Simulation summary

* bare Mo(110), surface Mo atom (bonded to 10 Mo, and to Cl of the adsorbate; level with the adsorbate-free surface's top heavy atom; one of 6 alike) beside reacted InCl3 (split into In (on Mo) and 3 × Cl (on Mo)), coverage 0.89 per nm²: r2SCAN ΔSCF on r2SCAN+rVV10 geometries (remark: its lab check passed, but had no case like this; other products may be lower) Mo 3d5/2 binding energy (referenced to the Fermi level, calibrated to one measured line) 227.72 eV, Mo 3d5/2 binding energy shift relative to the substrate peak -0.17 eV, initial-state term of ΔE_B(Mo 3d5/2) relative to the substrate line -0.01 eV, Mo 3d5/2 XPS shift due to final-state effects, measured from the substrate's own peak -0.16 eV